alpha-GaN, nearest-neighbor Be_Ga–Be_Ga pair
functional: DFT-r2SCAN
lowest energy found relative to the nearest pair (charge -2, 4.5 Å apart): -0.23 eV

orthorhombic N2 O1 Si2 in Cmc2_1, nearest-neighbor O_N–B_Si pair
functional: DFT-r2SCAN
lowest energy found relative to the nearest pair (charge 0, 3.21 Å apart): 1.24 eV
lowest energy found relative to the nearest pair (charge 0, 3.23 Å apart): 1.23 eV
lowest energy found relative to the nearest pair (charge 0, 3.47 Å apart): 1.26 eV
lowest energy found relative to the nearest pair (charge 0, 3.89 Å apart): 1.39 eV
lowest energy found relative to the nearest pair (charge 0, 3.9 Å apart): 1.34 eV

zinc-blende GaAs, nearest-neighbor Si_As–N_As pair
functional: DFT-r2SCAN
lowest energy found relative to the nearest pair (charge -1, 5.67 Å apart): 0.04 eV

diamond cubic Si in Fd-3m, nearest-neighbor Zn_Si–Te_Si pair
functional: DFT-r2SCAN
lowest energy found relative to the nearest pair (charge 0, 3.85 Å apart): 1.00 eV
lowest energy found relative to the nearest pair (charge 0, 4.52 Å apart): 1.19 eV
lowest energy found relative to the nearest pair (charge 0, 5.45 Å apart): 1.36 eV

monoclinic HfO2 in P2_1/c, nearest-neighbor Y_Hf–Y_Hf pair
functional: DFT-r2SCAN
lowest energy found relative to the nearest pair (charge -2, 4.54 Å apart): -0.06 eV

2H-MoS2, nearest-neighbor P_S–F_S pair
functional: DFT-r2SCAN
lowest energy found relative to the nearest pair (charge 0, 4.44 Å apart): -0.06 eV
lowest energy found relative to the nearest pair (charge 0, 4.77 Å apart): 0.28 eV

monoclinic ZrO2 in P21/c, Ge on Zr's site next to Ge on Zr's site
functional: DFT-r2SCAN
lowest energy found relative to the nearest pair (charge 0, 4.56 Å apart): 0.27 eV

rutile SnO2 in P42/mnm, Ga on Sn's site next to Ta on Sn's site
functional: DFT-r2SCAN
lowest energy found relative to the nearest pair (charge 0, 4.76 Å apart): 0.24 eV

3C-SiC, nearest-neighbor B_Si–B_C pair
functional: DFT-r2SCAN
lowest energy found relative to the nearest pair (charge -2, 3.61 Å apart): -0.11 eV

α-Ge, nearest-neighbor Sb_Ge–B_Ge pair
functional: DFT-r2SCAN
lowest energy found relative to the nearest pair (charge 0, 4.01 Å apart): 0.12 eV
lowest energy found relative to the nearest pair (charge 0, 4.71 Å apart): 0.19 eV
lowest energy found relative to the nearest pair (charge 0, 5.68 Å apart): 0.21 eV

β-Ga2O3, nearest-neighbor Ti_Ga–S_O pair
functional: DFT-r2SCAN
lowest energy found relative to the nearest pair (charge +1, 3.53 Å apart): -0.38 eV
lowest energy found relative to the nearest pair (charge +1, 3.65 Å apart): -0.35 eV
lowest energy found relative to the nearest pair (charge +1, 4.4 Å apart): -0.28 eV

zinc-blende GaSb in F-43m, Si on Sb's site next to Si on Sb's site
functional: DFT-r2SCAN
lowest energy found relative to the nearest pair (charge -2, 6.13 Å apart): -0.08 eV